First-principles data

At the r2SCAN with spin-orbit coupling level, Sr3Hf2O7 in Cmc21 shows a Rashba coefficient of the conduction edge in r2SCAN of 0.37 eV Å, a share of the conduction edge's spins on one axis in r2SCAN of 100 %, an overall share of the conduction edge's spins on one axis in r2SCAN of 99 % and a valley splitting of the valence edge in r2SCAN of 0.000 meV.